According to phonons at Γ and the response to a field (r2SCAN+rVV10), MgGeSb2 (space group I-42d) (temperature: 900, bands: hse06, carriers: electrons, doping: 19) has a static permittivity, as AMSET was given it of 14.4 and a polar phonon's effective energy of 27 meV.
According to DFT (r2SCAN), the (0 1 0) face of CsB2AsO6 (space group Pna21, #33) has a surface energy of 0.30 J/m².
At the r2SCAN+rVV10, from the Fermi surface level, the yttrium beryllium silicide YBeSi2 (space group Cmcm, #63) shows a mean plasma frequency of 5.12 eV.
According to DFT (r2SCAN), the platinum copper zinc hydride Pt3Cu2ZnH2 (space group P4/mmm, #123) has a net magnetic moment of 0.00 μB per atom.
At the r2SCAN, with a whole hole level, (OF2)(SF6) (space group P1, #1) (element: O, hole: whole) shows a first inflection of the O K edge with a whole hole of 533.9 eV, a first peak of the O K edge with a whole hole of 534.3 eV, a cross-section at the first peak of the O K edge with a whole hole of 11.769 Mb and a tallest peak of the O K edge with a whole hole of 534.3 eV.
At the DFT (r2SCAN) level, the titanium tungsten nitride Ti4WN5 (space group I4/m, #87) shows a density of 7.72 g/cm³, an energy above competing phases of 87 meV/atom, a cohesive energy of 6.62 eV/atom and a states at Fermi level of 0.41 per eV per atom.
At the DFT (r2SCAN) level, Pb7Mn2Si6O21 (space group P-1, #2) shows a formation energy of -2.26 eV per atom.
According to hybrid DFT (HSE06), the lithium copper vanadium sulfide Li5Cu4V3S12 (space group P222, #16) has a volume of 23.4 Å³ per atom.
At the HSEsol level, YZr2Pt2AuSb4 (space group Cc, #9) shows a theoretical least direct gap of 1.09 eV, a theoretical band gap with spin-orbit coupling of 0.82 eV, a density of 10.51 g/cm³ and an energy above competing phases of 57 meV/atom.
According to DFT (r2SCAN), the Ni-Pd-Zn-Al compound NiPd2ZnAl2 (space group Pmc21, #26) has a volume of 13.3 Å³ per atom.
At the r2SCAN+rVV10 level, WTeSe (space group P-3m1) (temperature: 300) shows a lattice thermal conductivity along c at 300 K by the Boltzmann equation in r2SCAN of 1.20 W/(m K).
At the r2SCAN, Reuss's bound at 300 K level, AlSbO4 (space group Pbcn, #60) shows a Reuss bulk modulus at 300 K by r2SCAN of 229.1 GPa.
According to DFT (PBEsol), the (1 0 6) face of Rb2In2Sb2I (space group I4/mmm, #139) has a surface energy of 0.20 J/m².
According to DFT (r2SCAN), Li2BaGa2O2N2 (space group P42/m, #84) has a formation energy of -1.51 eV per atom.
At the DD-r2SCANH with spin-orbit coupling level, V2Mo2O11 (space group R-3m) shows an excess of the least direct gap over the band gap by DD-r2SCANH of 0.00 eV.
According to DFT (r2SCAN), the Ba-Pd compound BaPd (space group P63/mmc, #194) has a bulk modulus of 41 GPa.